First-principles data

monoclinic ordered Ga0.5Al0.5P0.375As0.625 (No. 6), +1.6% axial strain along [010] at fixed cross-section by HSE06@PBE -> calculated lowest direct bandgap 1.686 eV
trigonal CdIn5Li6 (No. 156), (0001) biaxial strain, ε = -1.6% by PBEsol -> V/N 18.4 Å3/atom
ZnAl2O4 spinel (Fd-3m) by revPBE -> calculated lowest direct bandgap 3.901 eV
tetragonal ordered In0.5Ga0.25Al0.25Sb (No. 115) by SevenNet-l3i5 (machine-learned potential) -> lowest Γ-point phonon frequency excluding acoustic modes (imaginary reported as negative) 34.35 cm-1
FeAs (P63/mmc), started as wurtzite by AM05 (remark: not the ground state; doubtful: it includes the strain energy of another functional's geometry) -> formation energy 0.38 eV per atom; vs experiment: FeAs (westerveldite, Pnma): formation enthalpy -43.51 kJ/mol (298.15 K)
ilmenite-type zinc metasilicate (No. 148) by PBE -> calculated lowest direct bandgap 3.834 eV
orthorhombic ordered Mg0.5Zn0.5F2 (No. 65) by LDA -> V/N 10.7 Å3/atom
rhombohedral MnTe2Zn (No. 160) by PBE (remark: not the ground state; doubtful: it includes the strain energy of another functional's geometry) -> formation energy -0.25 eV per atom
CoFeNi2 (P4mm), +1% uniaxial strain along [001] by PBE -> V/N 11.1 Å3/atom
monoclinic ordered Sn0.0625Si0.4375Ge0.5 (No. 8) by GFN1-xTB (tight binding) -> calculated lowest direct bandgap 0.580 eV
PbZnTe2 (R-3m) by PET-MAD-S 1.6 (machine-learned potential) -> lowest Γ-point phonon frequency excluding acoustic modes (imaginary reported as negative) -47.44 cm-1
monoclinic Al3B4N7 (No. 8) by HSE06@PBE -> calculated E_gap 4.11 eV
tetragonal ordered TlBr0.5Cl0.5 (No. 123) by PET-MAD-S 1.6 (machine-learned potential) -> shear modulus (VRH average) 8.83 GPa, aggregate Young's modulus Y (VRH) 23.39 GPa, elastic modulus C11 33.54 GPa, elastic modulus C12 19.99 GPa, elastic modulus C13 13.27 GPa, elastic modulus C33 40.52 GPa
monoclinic HfO2 (hafnia) (No. 12), (100) biaxial strain, ε = -1.6% by HSE06@PBE -> calculated E_gap 6.94 eV; vs experiment: unstrained HfO2 (phase not stated): band gap 5.65 eV (indirect)
hexagonal AlN3Ti4 (No. 194), (0001) biaxial strain, ε = +1% by PBEsol (remark: without LO-TO splitting) -> top zone-centre optical mode 613 cm-1; vs experiment: unstrained AlN3Ti4 (P63/mmc): highest zone-centre phonon 596 cm⁻¹ (highest Raman-active mode, E1g, Raman spectroscopy)
trigonal As2Ga3Sb (No. 156) by LDA -> shear modulus (VRH average) 38.59 GPa, aggregate Young's modulus Y (VRH) 96.82 GPa, elastic modulus C11 121.1 GPa, elastic modulus C12 41.88 GPa, elastic modulus C13 32.46 GPa, elastic modulus C33 135.2 GPa